First-principles data

Task: estimate the r²SCAN result for the (10-10) surface of Sr2PtSn6 (P-3m1) (11.6 Å film) (remark: doubtful).
Answer: density of states within about 0.2 eV of the Fermi level 0.365 states/eV per atom

Task: estimate the DD-r²SCANH result for Rb5CoTeO2 (P4/mmm) (remark: doubtful).
Answer: calculated widest gap near the Fermi level 2.526 eV

Task: estimate the r²SCAN result for FeSc$_{2}$Si$_{2}$ (C2/m).
Answer: volume 16.1 Å³/atom

Q: What does HSE06 give for CuKH$_{2}$ (I-42d)?
A: The calculated band gap is 3.45 eV.